First-principles data

Crystal & Case & Theory & Remark & Quadrupole coupling C_Q of ¹⁷O [MHz] \\
\hline
amorphous InGaZnO4 (a-InGaZnO4) & O atom (bonded to 2 In, 1 Ga and 1 Zn; 2.73 Å from the defect) at interstitial H (charge -1; as a hydroxyl; nearest metals Zn at 2.1 Å, Ga at 2.4 Å, In at 2.5 Å, Zn at 2.6 Å and Zn at 2.7 Å) & HSE06 on r²SCAN geometries & such values missed their lab check; a learned potential made the glass; metals trap two of the electrons, and in HSE06 such forms are almost never as stable as charge +1; includes a lasting rearrangement of the glass & -3.07 \\